DFT results

At the harmonic transition-state theory on rev-vdW-DF2 level, the reaction C2H6* → C2H5* + H* on Si-terminated NiSi2(111) (remark: this method missed its lab check on barriers) shows a log10 k_fwd (s⁻¹) at 200 °C of -3.5, a log10 k_fwd (s⁻¹) at 300 °C of -1.0, a log10 k_fwd (s⁻¹) at 400 °C of 0.8, a log10 of the backward rate constant in site⁻¹ s⁻¹ at 300 °C and unit coverages of -3.5 and a log10 of the reactive uptake coefficient per gas-surface collision at T = 300 °C of -13.3.

At the harmonic transition-state theory on optB88-vdW//rev-vdW-DF2 level, the reaction CHOH* → COH* + H* on Si-terminated Mo3Si(110) (remark: the same calculation in rev-vdW-DF2 missed its lab check on barriers) shows a log10 k_fwd (s⁻¹) at 200 °C of 6.1, a log10 k_fwd (s⁻¹) at 300 °C of 7.5, a log10 k_fwd (s⁻¹) at 400 °C of 8.5 and a log10 of the backward rate constant in site⁻¹ s⁻¹ at 300 °C and unit coverages of 10.9.

At the harmonic transition-state theory on r2SCAN+rVV10//rev-vdW-DF2 level, the reaction cyclo[C(CH3)CHC(CH3)OSiO]* → SiOC(CH3)(CHC(CH3)(O))* on Rh(111) (remark: the same calculation in rev-vdW-DF2 missed its lab check on barriers; the slab's lower magnetic state isn't used) shows a log10 k_fwd (s⁻¹) at 200 °C of 8.6, a log10 k_fwd (s⁻¹) at 300 °C of 8.9, a log10 k_fwd (s⁻¹) at 400 °C of 9.2 and a log10(k_−1/s⁻¹), reverse step, T = 300 °C of 9.7.

According to harmonic transition-state theory on RPBE//rev-vdW-DF2, Ta–H bond scission of TaH* to Ta* + H* over the Si termination of TaSi₂(101̄2) (remark: the surface itself rearranges) has a log10 k_fwd (s⁻¹) at 200 °C of 9.7, a log10 k_fwd (s⁻¹) at 300 °C of 10.3 and a log10 k_fwd (s⁻¹) at 400 °C of 10.7.

According to harmonic transition-state theory on rev-vdW-DF2, the reaction Si3H8* → SiH3SiHSiH3* + H* on Si-terminated C54-TiSi2(111) (remark: this method missed its lab check on barriers; it probably has a faster way to split) has a log10 k_fwd (s⁻¹) at 200 °C of 12.5, a log10 k_fwd (s⁻¹) at 300 °C of 12.7, a log10 k_fwd (s⁻¹) at 400 °C of 12.9, a log10 of the backward rate constant in site⁻¹ s⁻¹ at 300 °C and unit coverages of 8.9 and a log10 of the reactive uptake coefficient per gas-surface collision at T = 300 °C of 0.0.

At the harmonic transition-state theory on r2SCAN+rVV10//rev-vdW-DF2 level, the reaction Al(iPr-amd)(CH3)* → Al(CH3)* + iPr-amd* on Al-terminated θ-CuAl2(001) (iPr-amd: N,N'-diisopropylacetamidinate) (remark: the same calculation in rev-vdW-DF2 missed its lab check on barriers; the saddle has no imaginary mode on a rigid slab) shows a log10 k_fwd (s⁻¹) at 200 °C of 0.1, a log10 k_fwd (s⁻¹) at 300 °C of 2.4, a log10 k_fwd (s⁻¹) at 400 °C of 3.9 and a log10 of the backward rate constant in site⁻¹ s⁻¹ at 300 °C and unit coverages of 2.0.

According to harmonic transition-state theory on optB88-vdW//rev-vdW-DF2, the dissociation of adsorbed Hf(NH₂)Cl₃ into adsorbed Hf(NH₂)Cl₂ and Cl on the Hf/N-terminated HfN(100) surface (remark: the same calculation in rev-vdW-DF2 missed its lab check on barriers; the program warned about an electronic state) has a log10 k_fwd (s⁻¹) at 200 °C of 1.1, a log10 k_fwd (s⁻¹) at 300 °C of 3.2, a log10 k_fwd (s⁻¹) at 400 °C of 4.7 and a log10 of the backward rate constant in site⁻¹ s⁻¹ at 300 °C and unit coverages of 9.1.

At the harmonic transition-state theory on RPBE//rev-vdW-DF2 level, the reaction Ti(CH3CH(CH3)O)3(NH)* → Ti(CH3CH(CH3)O)3N* + H* on N/Ti-terminated TiN(100) shows a log10 k_fwd (s⁻¹) at 200 °C of -1.7, a log10 k_fwd (s⁻¹) at 300 °C of 0.8, a log10 k_fwd (s⁻¹) at 400 °C of 2.6 and a log10 of the backward rate constant in site⁻¹ s⁻¹ at 300 °C and unit coverages of 6.9.

According to harmonic transition-state theory on rev-vdW-DF2, the dissociation of adsorbed Al(CH₂CHCH₂)Cl₂ into adsorbed Al(CH₂CHCH₂)Cl and Cl on the Al/Co-terminated CoAl(110) surface (remark: this method missed its lab check on barriers) has a log10 k_fwd (s⁻¹) at 200 °C of 11.1, a log10 k_fwd (s⁻¹) at 300 °C of 11.3, a log10 k_fwd (s⁻¹) at 400 °C of 11.5, a log10 of the backward rate constant in site⁻¹ s⁻¹ at 300 °C and unit coverages of 9.9 and a log10 of the reactive uptake coefficient per gas-surface collision at T = 300 °C of 0.0.

At the harmonic transition-state theory on r2SCAN+rVV10//rev-vdW-DF2 level, the reaction Co(EtCp)* + H* → Co* + EtCpH* on Si-terminated CoSi2(111) (EtCpH: 1-ethylcyclopentadiene) (remark: the same calculation in rev-vdW-DF2 missed its lab check on barriers; the saddle is only one stage's, and another may be higher; DFT didn't follow the whole path; the saddle is mainly another motion than the bond's breaking) shows a log10(kf/s⁻¹) at 200 °C, per site at unit coverages of -12.3, a log10(kf/s⁻¹) at 300 °C, per site at unit coverages of -7.9, a log10(kf/s⁻¹) at 400 °C, per site at unit coverages of -4.8 and a log10 of the backward rate constant in site⁻¹ s⁻¹ at 300 °C and unit coverages of 2.4.

At the harmonic transition-state theory on r2SCAN+rVV10//rev-vdW-DF2 level, the reaction CH3CC* + O* → CH2CC* + OH* on Co(0001) (remark: the same calculation in rev-vdW-DF2 missed its lab check on barriers) shows a log10(kf/s⁻¹) at 200 °C, per site at unit coverages of -0.4, a log10(kf/s⁻¹) at 300 °C, per site at unit coverages of 1.9, a log10(kf/s⁻¹) at 400 °C, per site at unit coverages of 3.6 and a log10 of the backward rate constant in site⁻¹ s⁻¹ at 300 °C and unit coverages of 5.0.

At the harmonic transition-state theory on RPBE//rev-vdW-DF2 level, breakdown of CCHCHCHC already adsorbed on ruthenium (101̄1) into CHCHC* and CHC* shows a log10 k_fwd (s⁻¹) at 200 °C of 1.5, a log10 k_fwd (s⁻¹) at 300 °C of 3.5, a log10 k_fwd (s⁻¹) at 400 °C of 4.9 and a log10 of the backward rate constant in site⁻¹ s⁻¹ at 300 °C and unit coverages of 3.2.

At the harmonic transition-state theory on rev-vdW-DF2 level, the loss of one O atom from adsorbed MoO₂F₂ to the Mo(110) surface, leaving MoOF₂* and O* (remark: this method missed its lab check on barriers; it probably has a faster way to split) shows a log10 k_fwd (s⁻¹) at 200 °C of 10.5, a log10 k_fwd (s⁻¹) at 300 °C of 10.9, a log10 k_fwd (s⁻¹) at 400 °C of 11.2, a log10 of the backward rate constant in site⁻¹ s⁻¹ at 300 °C and unit coverages of 7.3 and a log10 of the reactive uptake coefficient per gas-surface collision at T = 300 °C of 0.0.

According to harmonic transition-state theory on r2SCAN+rVV10//rev-vdW-DF2, Al(CH₃)₂(ads) → Al(CH₃)(ads) + CH₃(ads) on mixed-terminated (Al/Ir) IrAl(110) (remark: the same calculation in rev-vdW-DF2 missed its lab check on barriers) has a log10 k_fwd (s⁻¹) at 200 °C of 11.7, a log10 k_fwd (s⁻¹) at 300 °C of 11.9, a log10 k_fwd (s⁻¹) at 400 °C of 12.1 and a log10 of the backward rate constant in site⁻¹ s⁻¹ at 300 °C and unit coverages of 7.6.

According to harmonic transition-state theory on RPBE//rev-vdW-DF2, cleavage of hydrogen from surface-bound SiH₃, with SiH₂ and H both staying adsorbed, on tetragonal MoSi₂(112) terminated by silicon (remark: the saddle has no imaginary mode on a rigid slab) has a log10 k_fwd (s⁻¹) at 200 °C of 6.6, a log10 k_fwd (s⁻¹) at 300 °C of 7.4, a log10 k_fwd (s⁻¹) at 400 °C of 8.0 and a log10 of the backward rate constant in site⁻¹ s⁻¹ at 300 °C and unit coverages of 6.5.

According to harmonic transition-state theory on RPBE//rev-vdW-DF2, the reaction Ti(N(CH3)2)2Cl2* + AlI2* → Ti(N(CH3)2)2Cl* + AlClI2* on Al-terminated Al3Ti(110) (remark: further bonds break past the saddle) has a log10(kf/s⁻¹) at 200 °C, per site at unit coverages of 5.9, a log10(kf/s⁻¹) at 300 °C, per site at unit coverages of 7.2, a log10(kf/s⁻¹) at 400 °C, per site at unit coverages of 8.0 and a log10 of the backward rate constant in site⁻¹ s⁻¹ at 300 °C and unit coverages of 4.0.

According to harmonic transition-state theory on optB88-vdW//rev-vdW-DF2, the dissociation of adsorbed CH₂C(CH)CH into adsorbed CH₂C(C)CH and adsorbed H on the Ru/Si-terminated (110) surface of CsCl-type RuSi (remark: the same calculation in rev-vdW-DF2 missed its lab check on barriers) has a log10 k_fwd (s⁻¹) at 200 °C of 7.4, a log10 k_fwd (s⁻¹) at 300 °C of 8.4, a log10 k_fwd (s⁻¹) at 400 °C of 9.1 and a log10 of the backward rate constant in site⁻¹ s⁻¹ at 300 °C and unit coverages of 10.5.

At the harmonic transition-state theory on RPBE//rev-vdW-DF2 level, the loss of one O atom from adsorbed HCOOH to the Ir(211) surface, leaving CHOH* and O* shows a log10 k_fwd (s⁻¹) at 200 °C of 2.7, a log10 k_fwd (s⁻¹) at 300 °C of 4.3, a log10 k_fwd (s⁻¹) at 400 °C of 5.4, a log10 of the backward rate constant in site⁻¹ s⁻¹ at 300 °C and unit coverages of 0.2 and a log10 of the reactive uptake coefficient per gas-surface collision at T = 300 °C of -8.4.

At the harmonic transition-state theory on RPBE//rev-vdW-DF2 level, the reaction C2H2* → 2 CH* on Ni(111) shows a log10 k_fwd (s⁻¹) at 200 °C of 1.8, a log10 k_fwd (s⁻¹) at 300 °C of 3.8, a log10 k_fwd (s⁻¹) at 400 °C of 5.2, a log10 of the backward rate constant in site⁻¹ s⁻¹ at 300 °C and unit coverages of 6.2 and a log10 of the reactive uptake coefficient per gas-surface collision at T = 300 °C of 0.0.

According to harmonic transition-state theory on rev-vdW-DF2, the formation of Al(N(CH₃)₂)(Me-amd)* and N(CH₃)₂* from the surface-bound amidinate complex Al(N(CH₃)₂)2(Me-amd) on the Al/Sc-terminated (111) facet of Al₃Sc (Me-amd: N,N'-dimethylacetamidinate) (remark: this method missed its lab check on barriers; the barrier may be too low, as DFT didn't follow the whole path) has a log10 k_fwd (s⁻¹) at 200 °C of 9.2, a log10 k_fwd (s⁻¹) at 300 °C of 9.9, a log10 k_fwd (s⁻¹) at 400 °C of 10.3, a log10 of the backward rate constant in site⁻¹ s⁻¹ at 300 °C and unit coverages of 4.6 and a log10 of the reactive uptake coefficient per gas-surface collision at T = 300 °C of 0.0.

According to harmonic transition-state theory on optB88-vdW//rev-vdW-DF2, SiIOCH₃* → CH₃O* + SiI* on Si-terminated NbSi₂(101̄2) (remark: the same calculation in rev-vdW-DF2 missed its lab check on barriers; the surface itself rearranges; the barrier may be too low, as DFT didn't follow the whole path) has a log10 k_fwd (s⁻¹) at 200 °C of 11.6, a log10 k_fwd (s⁻¹) at 300 °C of 11.8 and a log10 k_fwd (s⁻¹) at 400 °C of 11.9.

According to harmonic transition-state theory on rev-vdW-DF2, the scission of surface-bound HF into adsorbed F and H on the Si-terminated (011) plane of IrSi (Miller indices referred to axes with b < a < c) (remark: this method missed its lab check on barriers) has a log10 k_fwd (s⁻¹) at 200 °C of 10.7, a log10 k_fwd (s⁻¹) at 300 °C of 10.8, a log10 k_fwd (s⁻¹) at 400 °C of 10.9, a log10 of the backward rate constant in site⁻¹ s⁻¹ at 300 °C and unit coverages of -2.8 and a log10 of the reactive uptake coefficient per gas-surface collision at T = 300 °C of -0.6.

At the harmonic transition-state theory on RPBE//rev-vdW-DF2 level, the elementary step CH₃CHCH₂* → CH₃CHCH* + H* on the Si-terminated (011) surface of PtSi (axes b < a < c) shows a log10 k_fwd (s⁻¹) at 200 °C of -4.6, a log10 k_fwd (s⁻¹) at 300 °C of -1.6, a log10 k_fwd (s⁻¹) at 400 °C of 0.6, a log10 of the backward rate constant in site⁻¹ s⁻¹ at 300 °C and unit coverages of -2.8 and a log10 of the reactive uptake coefficient per gas-surface collision at T = 300 °C of -10.4.

According to harmonic transition-state theory on RPBE//rev-vdW-DF2, the dissociation of adsorbed Mo(NH₂)F₃ into adsorbed Mo(NH)F₃ and H on Mo/N-terminated β-Mo₂N(001) (remark: the program warned about an electronic state) has a log10 k_fwd (s⁻¹) at 200 °C of 1.8, a log10 k_fwd (s⁻¹) at 300 °C of 3.8, a log10 k_fwd (s⁻¹) at 400 °C of 5.2 and a log10 of the backward rate constant in site⁻¹ s⁻¹ at 300 °C and unit coverages of 1.6.

At the harmonic transition-state theory on optB88-vdW//rev-vdW-DF2 level, the loss of one H atom from adsorbed CH₂NH to the Cu(111) surface, leaving CH₂N* and H* (remark: the same calculation in rev-vdW-DF2 missed its lab check on barriers) shows a log10 k_fwd (s⁻¹) at 200 °C of -0.1, a log10 k_fwd (s⁻¹) at 300 °C of 2.1, a log10 k_fwd (s⁻¹) at 400 °C of 3.7, a log10 of the backward rate constant in site⁻¹ s⁻¹ at 300 °C and unit coverages of 3.8 and a log10 of the reactive uptake coefficient per gas-surface collision at T = 300 °C of -7.7.

According to harmonic transition-state theory on RPBE//rev-vdW-DF2, the reaction cyclo[CH2CH2CHCHCH]* → CpH* + H* on W(110) has a log10 k_fwd (s⁻¹) at 200 °C of 11.5, a log10 k_fwd (s⁻¹) at 300 °C of 11.8, a log10 k_fwd (s⁻¹) at 400 °C of 12.0 and a log10 of the backward rate constant in site⁻¹ s⁻¹ at 300 °C and unit coverages of 6.1.

According to harmonic transition-state theory on optB88-vdW//rev-vdW-DF2, the dissociation of adsorbed C₂H₄ into adsorbed CH₂CH and H on the Al/Ni-terminated NiAl(110) surface (remark: the same calculation in rev-vdW-DF2 missed its lab check on barriers) has a log10 k_fwd (s⁻¹) at 200 °C of 3.2, a log10 k_fwd (s⁻¹) at 300 °C of 4.8, a log10 k_fwd (s⁻¹) at 400 °C of 5.9, a log10 of the backward rate constant in site⁻¹ s⁻¹ at 300 °C and unit coverages of 6.5 and a log10 of the reactive uptake coefficient per gas-surface collision at T = 300 °C of -7.8.

According to harmonic transition-state theory on RPBE//rev-vdW-DF2, the reaction TaH* + H* → Ta* + H2* on N-terminated ε-TaN(10-11) (remark: probably too high; no saddle, and the path may rise further; a reactant or product has no intact minimum) has a log10(kf/s⁻¹) at 200 °C, per site at unit coverages of -2.7, a log10(kf/s⁻¹) at 300 °C, per site at unit coverages of 0.7 and a log10(kf/s⁻¹) at 400 °C, per site at unit coverages of 3.2.

According to harmonic transition-state theory on optB88-vdW//rev-vdW-DF2, the surface reaction WCl₆* + H* → WCl₅* + HCl* on the Si-terminated (112) surface of tetragonal WSi₂ (remark: the same calculation in rev-vdW-DF2 missed its lab check on barriers; only an estimate, as no saddle converged) has a log10(kf/s⁻¹) at 200 °C, per site at unit coverages of -0.8, a log10(kf/s⁻¹) at 300 °C, per site at unit coverages of 1.5, a log10(kf/s⁻¹) at 400 °C, per site at unit coverages of 3.2 and a log10 of the backward rate constant in site⁻¹ s⁻¹ at 300 °C and unit coverages of 4.4.

At the harmonic transition-state theory on RPBE//rev-vdW-DF2 level, the surface reaction CH₃F* → CH₃* + F* on the Ni-terminated δ-Ni₂Si(100) surface (axes b < a < c) shows a log10 k_fwd (s⁻¹) at 200 °C of -1.4, a log10 k_fwd (s⁻¹) at 300 °C of 0.9, a log10 k_fwd (s⁻¹) at 400 °C of 2.5, a log10 of the backward rate constant in site⁻¹ s⁻¹ at 300 °C and unit coverages of -7.7 and a log10 of the reactive uptake coefficient per gas-surface collision at T = 300 °C of -14.2.

At the harmonic transition-state theory on r2SCAN+rVV10//rev-vdW-DF2 level, the reaction TiCpCl* → TiCl* + (Cp)* on Al-terminated γ-TiAl(110) (remark: the same calculation in rev-vdW-DF2 missed its lab check on barriers; the energy of spin polarization is rev-vdW-DF2's; the saddle has no imaginary mode on a rigid slab; the slab's lower magnetic state isn't used) shows a log10 k_fwd (s⁻¹) at 200 °C of -6.9, a log10 k_fwd (s⁻¹) at 300 °C of -3.3, a log10 k_fwd (s⁻¹) at 400 °C of -0.8 and a log10 of the backward rate constant in site⁻¹ s⁻¹ at 300 °C and unit coverages of 9.7.

At the harmonic transition-state theory on RPBE//rev-vdW-DF2 level, the reaction cyclo[CH(SiCl2)CHCHCHCH]* → (Cp)* + SiCl2* on Sc/Si-terminated ScSi(010) (axes c < a < b) (remark: the program warned about an electronic state; the saddle is mainly another motion than the bond's breaking; further bonds break past the saddle) shows a log10 k_fwd (s⁻¹) at 200 °C of 7.9, a log10 k_fwd (s⁻¹) at 300 °C of 8.7 and a log10 k_fwd (s⁻¹) at 400 °C of 9.2.